DFT results

At the RPBE level, cluster of 3 Ir atoms on Cu(100) (best structure from the search, no reaction with the substrate) (remark: the same calculation in r2SCAN+rVV10 missed its lab check; rests on an intact structure that is metastable against reacting with the surface) shows an average adatom–adatom binding energy per atom of the cluster, isolated-adatom reference (positive = attractive) of 0.76 eV, a reaction energy for cluster(N) → cluster(N−1) + isolated adatom, all adsorbed of 1.39 eV, an E_f/atom, referenced to the bulk metal of 1.47 eV and a per-atom atomisation energy of the adsorbed cluster into gas-phase atoms, leaving the clean slab of 5.06 eV.
At the DFT-PBEsol level, an adsorbed palladium cluster of 4 atoms on single-layer MoS₂ (best structure from the search, no reaction with the substrate) (remark: the same calculation in r2SCAN+rVV10 missed its lab check) shows an average adatom–adatom binding energy per atom of the cluster, isolated-adatom reference (positive = attractive) of 0.22 eV, an E_f/atom, referenced to the bulk metal of 1.45 eV, a per-atom atomisation energy of the adsorbed cluster into gas-phase atoms, leaving the clean slab of 3.00 eV and a ΔE of fission into supported clusters of size 2 and 2 of 0.60 eV.